Computed values

Compound; Symmetry; System; Functional; Remark; Result
(21-31) Nb13Pd3 surface; No. 166; -; DFT-r2SCAN; -; surface energy σ 2.47 J m-2
MgMnGe2O6; No. 15; -; r²SCAN+U; -; "max. atomic moment 4.21 Bohr magnetons; μ0M 0.00 T; energy of the lowest non-ferromagnetic order relative to the ferromagnetic state -15 meV per magnetic atom"
Sc3PbC; Pm-3m; -; DFT-r2SCAN; -; "D_calc 6.26 g/cm3; energy above the convex hull of competing phases -50 meV per atom; crystal binding energy relative to isolated atoms 5.31 eV/atom; N(EF) 0.51 per eV per atom"
Lu3Pt4; No. 148; -; isotropic Eliashberg theory in r²SCAN; -; isotropic Eliashberg Tc (r2SCAN) 0.0 K
Sr2Pt3ZnSi4; No. 115; -; r²SCAN+rVV10; -; bulk elastic modulus 121 GPa
(001) monoclinic nitrogen tetroxide surface; -; -; r²SCAN+rVV10; -; surface energy σ 0.15 J m-2
(11-20) HgAlSbTe surface; No. 160; -; r²SCAN+rVV10; -; VBM depth below vacuum 5.13 eV
ZrSnO4; Cmmm; -; DD-RSH-CAM with spin-orbit coupling; -; theoretical band gap 5.13 eV
Na2CdS2; No. 156; -; DFT-HSE06; -; theoretical band gap 2.01 eV
FeZrSbO6; No. 14; -; derived from Berry phases for the Born charges (r²SCAN); -; largest principal value of Z*(Zr) 6.22 e
Co5GaB2; No. 71; -; r²SCAN, for the best-conducting or the mean polarisation; above a zero of ε1 at 2.99 eV that is too damped to count; lowest plasmon excitation energy (polarization-averaged or polarized along the best-conducting direction) 14.41 eV
nickel orthogermanate (Ni2GeO4); No. 227; temperature: 600; Boltzmann equation in PET-OMat, on a structure that the potential relaxed and DFT didn't; -; "average phonon linewidth-to-frequency ratio at 600 K from the Boltzmann transport equation with a machine-learned interatomic potential 2.43 %; relative weight of the Wigner coherence term in κ_lat at 600 K (BTE with an ML interatomic potential) 4.99 %; proportion of heat-carrying phonon scattering due to 4-phonon interactions at 600 K (Peierls-Boltzmann equation, machine-learning force field) 6.2 %; MLIP-BTE mean free path Λ50 at 50% thermal conductivity accumulation at 600 K 44.5 nm"
Ta2CoSi2; C2/m; -; r²SCAN+rVV10; -; theoretical band gap 0.00 eV
Cu2MgGeSe4; No. 121; -; r²SCAN with the gap of HSE06, with independent particles; -; n_max at 1550 nm 3.04
CaLaCoNbO6; No. 7; -; r²SCAN+U; -; "max. atomic moment 2.62 Bohr magnetons; μ0M 0.00 T; energy of the lowest non-ferromagnetic order relative to the ferromagnetic state -6 meV per magnetic atom"
Ca9Pb3O2; P-3m1; -; DFT-HSE06; -; theoretical min. direct gap 0.67 eV
Hf2ReZn; Fm-3m; -; the bands' velocities (r²SCAN, with PBEsol's spin-orbit correction); -; bare plasma frequency from the r2SCAN functional, after any correction for spin-orbit effects 3.29 eV
Zr2Te3; No. 12; -; DFT-r2SCAN; -; atomic volume 28.7 Å^3/atom
alpha-quartz-type GaAsO4; P3121; -; DFT-r2SCAN; -; "lattice thermal conductivity κa at 300 K from r2SCAN BTE calculations 3.32 W/(m·K); κ_lat,b (300 K, BTE, r2SCAN) 3.32 W/(m·K); lattice thermal conductivity along the c axis at 300 K (BTE, r2SCAN) 5.96 W/(m·K); phonon mean free path at which the normalized cumulative κL reaches 0.5 (BTE with r2SCAN, T = 300 K) 35.7 nm; lattice contribution to the thermal conductivity at 300 K (directional average, single isotope per element, r2SCAN + BTE) 4.21 W/(m·K); four-phonon scattering fraction for heat-carrying modes at 300 K from the Boltzmann transport equation with r2SCAN 26.9 %"
SrV2O5; No. 59; -; Boltzmann equation in r²SCAN; without scattering by spins; "anisotropy factor κ_lat(max)/κ_lat(min) at T = 300 K from the BTE with the r2SCAN meta-GGA 2.19; worst-direction phonon thermal conductivity kph at 300 K (Boltzmann transport, r2SCAN) 4.36 W/(m·K); Tr(κL)/3 (r2SCAN, T = 300 K) 6.87 W/(m·K)"
Ca3Cu2(AsO4)4; No. 1; -; strained cells' stresses (r²SCAN+U); -; longitudinal modulus used as AMSET input 64 GPa
Bi2MgMnO6; P21/c; -; r²SCAN+U; -; bulk elastic modulus 118 GPa
Ba4CaCu2V4F28; No. 5; -; r²SCAN+U; -; bulk elastic modulus 44 GPa
Fe2O(SO4)2; C2/m; gap: HSE06, wavelength: 276, period: 110, width: 33, height: 167; r²SCAN+U with the gap of HSE06, with independent particles; -; "n_film(276 nm) 2.17; k (film, λ = 276 nm) 0.64"
Y2PdGa; No. 11; -; DFT-r2SCAN; -; formation energy from the elements -0.80 eV/atom
HgCrTeO6; No. 15; -; DFT-r2SCAN; -; "D_calc 6.76 g/cm3; energy above the convex hull of competing phases 12 meV per atom; crystal binding energy relative to isolated atoms 3.86 eV/atom"
CuGeAsS; No. 31; temperature: 300; Boltzmann equation in r²SCAN; -; "Tr(κL)/3 (r2SCAN, T = 300 K) 10.15 W/(m·K); worst-direction phonon thermal conductivity kph at 300 K (Boltzmann transport, r2SCAN) 9.31 W/(m·K); anisotropy factor κ_lat(max)/κ_lat(min) at T = 300 K from the BTE with the r2SCAN meta-GGA 1.26; average phonon broadening relative to mode frequency at 300 K from the BTE with the r2SCAN functional 1.68 %; fraction of the phonon thermal conductivity carried by interband tunneling at 300 K (r2SCAN BTE) 0.96 %"
AgZn2AlSe4; No. 82; -; r²SCAN+rVV10; -; "Fröhlich electron–LO-phonon coupling constant α for the conduction band 0.37; Eb of the large electron polaron 11.9 meV; electron large-polaron effective mass 0.152 mₑ; Fröhlich hole–LO-phonon coupling constant α 0.80; hole Fröhlich polaron binding energy E_pol 25.51 meV; effective mass of the large hole polaron 0.732 mₑ"
Be2Ge2AsP3; No. 5; -; r²SCAN+rVV10; -; magnetic moment 0.00 μ_B/atom
AgCuCdSiSe4; No. 82; -; DFT-r2SCAN; -; "D_calc 5.44 g/cm3; energy above the convex hull of competing phases 1 meV per atom; crystal binding energy relative to isolated atoms 3.29 eV/atom"
Er3RuC4; No. 71; -; DFT-r2SCAN; -; "D_calc 10.11 g/cm3; energy above the convex hull of competing phases 20 meV per atom; N(EF) 0.39 per eV per atom"
Mo3Ir; Pm-3n; -; DFT-r2SCAN; -; formation energy from the elements -0.10 eV/atom